Simulation summary

HSE06 predicts that nickel niobate (space group P42/mnm, tetragonal) has a ρ of 5.591 g/cm³, an average nearest-neighbor distance of 1.978 Å, an a-axis lattice constant of 4.726 Å, a unit cell dimension c of 9.055 Å and an average distance from the Ni site to its 6 nearest neighbors of 2.083 Å.
r2SCAN gives CoPt2Pd5 (space group I4/mmm, tetragonal) a ρ of 13.83 g/cm³, an average nearest-neighbor distance of 2.719 Å, an a-axis lattice constant of 3.865 Å, a unit cell dimension c of 15.78 Å and an average distance from the Pd site to its 12 nearest neighbors of 2.746 Å.
r2SCAN gives Zr5As4 (space group P63/mcm) a ρ of 7.390 g/cm³, an average nearest-neighbor distance of 2.745 Å, an a-axis lattice constant of 8.284 Å, a unit cell dimension c of 5.716 Å and an average distance from the As site to its first coordination shell of 2.876 Å.
r2SCAN predicts that WAlO4 (space group C2/m) has a ρ of 7.519 g/cm³, an average nearest-neighbor distance of 1.913 Å, an a-axis lattice constant of 5.823 Å, a lattice parameter b of 12.73 Å, a unit cell dimension c of 7.153 Å and a β (conventional cell) of 113.7 °.